First-principles data

tetragonal CuMgP in P4/nmm, no. 129
functional: HSE12
electron effective mass: 0.43 m_0

tetragonal CoSc2Mg2 in I4/mmm, no. 139, at 8 GPa
functional: LAK
spin polarisation of the electronic states near the Fermi level: 42.74 %
maximum spin magnetic moment on a single atom: 1.554 μ_B

tetragonal NiRh4Hf3 in P4/mmm, no. 123
functional: DFT (PBEsol)
volume per atom: 16 Å3/atom

hexagonal Li2Ba2SbBi in P-6m2, no. 187
functional: PET-OMat-S (machine-learned potential)
volume per atom: 33 Å3/atom

trigonal V2ZrBaO8 in P-3m1, no. 164
functional: PET-OMat-S (machine-learned potential)
B0: 63 GPa

double perovskite NbCoSr2O6 in Fm-3m, no. 225
functional: PET-MAD-S 1.6 (machine-learned potential)
longitudinal sound velocity vl (polycrystalline): 7.436 km/s
transverse wave speed cT in a polycrystalline solid: 4.389 km/s
θD from elastic constants: 638.1 K

trigonal HfSi5C3Ge3 in P3m1, no. 156
functional: GFN1-xTB (tight binding)
volume per atom: 17 Å3/atom

rhombohedral Sn5HfN8 in R-3m, no. 166
functional: PBE0
calculated bandgap energy: 2.5 eV